Simulation summary

compound, case, method, remark, result
clean Rh(111), "surface Rh atom (bonded to 9 Rh, and to O of the adsorbate; 0.1 Å above the adsorbate-free surface's top heavy atom; one of 4 alike) beside reacted H2O2 (split into O (on Rh) and H2O (on Rh)), coverage 1.01 × 10¹⁴ cm⁻²", PBEsol ΔSCF on r2SCAN+rVV10 geometries, other products may be lower, Fermi-referenced Rh 3d5/2 XPS binding energy calibrated to a single measured peak 307.10 eV; Rh 3d5/2 binding energy shift relative to the substrate peak -0.12 eV
"thermal-mode ALD Ru on Ru(0001) (precursor: RuF5, co-reactant: N2H4)", "doses: 10 Pa for 2 s then 100 Pa for 10 s, with 5 s purges", a mean-field microkinetic model on rev-vdW-DF2 (worse than guessing on published processes), this model missed its lab check; rests on which adsorbates are assumed to crowd each other; by-products leave only because the model's crowding weakens their binding; the window has gaps, T_max of the ALD window (temperature scan from 50 to 400 °C) 400 °C
"Si-O• centre near the interface of SiO2 on Si(001), model 3", 5.4 Å from interface 1 on the amorphous SiO2 side, HSE06, one site in one model, "total spin magnetisation in charge state 0 1 Bohr magnetons; closest-neighbor bond length of the O atom, to Si, charge state 0 1.654 Å; partial charge of the oxygen atom from intrinsic atomic orbitals, charge state 0 -0.50 e; Hirshfeld spin moment of the O atom carrying the most spin, charge state 0 0.87 Bohr magnetons"
β-silicon nitride, "Zn_{Si}, charge 0, spin 1, about Cs symmetry, nucleus: N with 2 Si at 1.73 Å and 1 Zn at 1.99 Å, 3.05 Å from the atom with the most spin", HSE06, -, ¹⁴N isotropic hyperfine coupling constant 11.6 MHz; axial part b of the ¹⁴N hyperfine interaction (A∥ = a_iso + 2b) 17.0 MHz; e²Qq/h (¹⁴N) 4.22 MHz; nuclear quadrupole coupling asymmetry η 0.52; net unpaired spin inside the atomic Voronoi polyhedron 0.703 electrons; s-projected spin magnetization within the atom's PAW sphere 0.017 electrons
reaction Zn(C2H5)(acac)* → Zn(acac)* + C2H5* on Mo(110), acac: acetylacetonate, harmonic transition-state theory on rev-vdW-DF2, this method missed its lab check on barriers; a reactant or product has no intact minimum, log₁₀ of the forward rate constant kf (s⁻¹) at 200 °C 7.5; log₁₀ of the forward rate constant kf (s⁻¹) at 300 °C 8.2; log₁₀ of the forward rate constant kf (s⁻¹) at 400 °C 8.6; log10 of the reaction probability per gas-surface collision at 300 °C 0.0
amorphous InGaZnO4, "Zn atom (bonded to 4 O; 3.81 Å from the defect) at an O vacancy holding one H (charge +1; as H on metal; the missing O was bonded to 1 In and 3 Ga; nearest metals Ga at 2.0 Å, Ga at 2.3 Å, Ga at 2.4 Å, In at 2.5 Å and Ga at 3.7 Å)", r²SCAN, such values missed their lab check; a learned potential made the glass, ⁶⁷Zn NQCC (C_Q) -21.7 MHz; asymmetry parameter of the nuclear quadrupole interaction 0.69
V_O in a-In-Zn-O (In:Zn = 2:1), -, HSE06, "a learned potential made the glass; not checked against measurements; the RPA puts such levels lower in energy; some of its traps are shallow in r2SCAN, and may ionise in a larger cell", "standard deviation over samples of the +2/0 transition level, between each charge's most stable site 0.15 eV"
aqueous protolytic equilibrium [Ni(NH2OH)(H2O)5]²⁺ ⇄ [Ni(NH2O)(H2O)5]⁺ + H⁺, "ligand, in any protonation state: hydroxylamine", PBE0-D3(BJ)/SMD//B3LYP-D4 with 12 explicit outer waters, the same calculation in ωB97M-V/SMD missed its lab check; the method's mean absolute error on like measurements is 2.2 log units, pK_a at 25 °C 4.9